Simulation summary

formula & case & functional & remark & core-level Ga 2p3/2 binding-energy shift (relative to the substrate's own line) [eV] \\
\hline
amorphous InGaZnO4 with 6.9 OH groups/nm² & surface Ga atom (bonded to 4 O, and to Cl of the adsorbate; 2.0 Å below the adsorbate-free surface's top heavy atom) beside reacted TaCl5 (split into Cl4Ta (on In and O) and Cl (on Ga)), coverage 0.86 per nm² & HSE06 ΔSCF on r²SCAN+rVV10 geometries & its lab check passed, but had no case like this; one small patch, and a learned potential made the glass; the surface is metastable, as it has a lower form; other products may be lower & 0.24 \\